Calculated properties

Calculations on CuPdSn8 in C222 with DFT-PBE yield a density of states within about 0.4 eV of the Fermi energy of 0.411 states/eV per atom.